Calculated properties

We ran DD-r2SCAN on H at an interstitial site neighboring B at the Si position (H(i)–B(Si)) in beta-Si3N4 (space group No. 176) (net spin 0 μB at charge 0 and 1 μB at charge -1, in a metastable form at charge 0) (remark: a lower electronic state was found; one charge is never the lowest (negative U); from an extrapolated curve; such values missed their lab check) and found that its ΔE_rel at q = -1, initial geometry q = 0 is 2.56 eV.

We ran DD-r2SCAN on Ni on Si's site in 4H-SiC (space group P63mc) (on the hexagonal site of Si, net spin 2 μB at charge 0 and 3 μB at charge -1) (remark: such values missed their lab check) and found that its ΔE_rel at q = 0, initial geometry q = -1 is 0.26 eV, its Huang–Rhys factor on the q = 0 potential energy surface, starting from the q = -1 structure is 3.7, its effective phonon energy at charge 0, 0/-1 configuration coordinate is 59 meV, its ΔE_rel at q = -1, initial geometry q = 0 is 0.28 eV, its Huang–Rhys factor on the q = -1 potential energy surface, starting from the q = 0 structure is 3.7 and its effective phonon energy at charge -1, 0/-1 configuration coordinate is 63 meV.

We ran DFT-r2SCAN on Re at the Hf position (Re(Hf)) in m-HfO2 (net spin 0 μB at charge -3 and 1 μB at charge -4, in a metastable form at charge -3) (remark: one charge is never the lowest (negative U); a lower electronic state was found; such values missed their lab check) and found that its ΔE_rel at q = -3, initial geometry q = -4 is 0.93 eV, its Huang–Rhys factor on the q = -3 potential energy surface, starting from the q = -4 structure is 25, its effective phonon energy at charge -3, -3/-4 configuration coordinate is 30 meV, its ΔE_rel at q = -4, initial geometry q = -3 is 0.95 eV, its Huang–Rhys factor on the q = -4 potential energy surface, starting from the q = -3 structure is 26 and its effective phonon energy at charge -4, -3/-4 configuration coordinate is 30 meV.

We ran DFT-HSE06 on F at the O position (F(O)) in alpha-quartz SiO2 (net spin 1 μB at charge 0 and 0 μB at charge -1, in a metastable form at charge -1) (remark: one charge is never the lowest (negative U); such values missed their lab check) and found that its ΔE_rel at q = 0, initial geometry q = -1 is 1.62 eV, its Huang–Rhys factor on the q = 0 potential energy surface, starting from the q = -1 structure is 38, its effective phonon energy at charge 0, 0/-1 configuration coordinate is 36 meV, its ΔE_rel at q = -1, initial geometry q = 0 is 1.62 eV, its Huang–Rhys factor on the q = -1 potential energy surface, starting from the q = 0 structure is 35 and its effective phonon energy at charge -1, 0/-1 configuration coordinate is 40 meV.